## wurtzite ZnO, oxygen–zinc divacancy, global-minimum configuration found for each charge state
DFT-HSE06 results
remark: not checked against measurements
V_rel (q = 0): 8.7 Å³
biaxial strain coefficient of the formation energy, (001) plane, tensile strain positive, charge state q = 0: -97 meV/%
formation energy change per unit tensile strain under [100] uniaxial stress, defect charge 0: -27 meV/%

## a-InGaZnO4 at a low density of 5.24 g/cm³, 12 O atoms (those within 4 Å of the defect) at an O vacancy (charge 0; the missing O was bonded to 2 In and 2 Zn; nearest metals In at 1.5 Å, Zn at 2.3 Å, In at 2.3 Å, Zn at 3.3 Å and Ga at 3.4 Å)
DFT-r2SCAN results
remark: not checked against measurements; a learned potential made the glass
mean initial-state ΔEB(O 1s) relative to the same atoms with no defect: 0.01 eV

## gas-phase reaction ZrCl3(OtBu) → ZrCl3(OH) + Me2C=CH2
r2SCAN-D4//PBE0-D3(BJ) results
remark: not checked against measurements
single-step enthalpy barrier at 298 K: 178.5 kJ/mol

## the reaction Al(CH3CH(CH2)CH3)2(CH3)* → Al(CH3CH(CH2)CH3)2* + CH3* on Al-terminated Al3Ta(110)
RPBE//rev-vdW-DF2 results
remark: this method puts whole depositions too far uphill; a bond is so stretched that an adsorbate may be little more than its pieces
ΔrE for separately adsorbed species: 0.04 eV